| Formula | System | Method | Remark | ⁶⁷Zn NMR quadrupolar coupling parameter C_Q [MHz] |
|---|---|---|---|---|
| amorphous InGaZnO4 | Zn atom (bonded to 5 O; 3.42 Å from the defect) at an O vacancy (charge 0; the missing O was bonded to 1 In and 2 Zn; nearest metals Zn at 1.9 Å, In at 1.9 Å, Zn at 2.3 Å, Ga at 2.8 Å and Ga at 3.0 Å) | LAK on r2SCAN geometries | such values missed their lab check; a learned potential made the glass; the sign means little, as η is near 1 | 24.8 |